| Formula | Case | Method | Remark | Relative energy ΔE (vs. monoclinic film) [meV per formula unit] |
|---|---|---|---|---|
| Si:Hf₀.₅Zr₀.₅O₂ in the antipolar Pbca phase, 6.25 cation% Si | clamped to the polar phase's (001) plane at +2% biaxial strain, in its own lowest orientation, one quasi-random Hf15Zr15Si2O64 cell | DFT-LDA | not checked against measurements | 95.3 |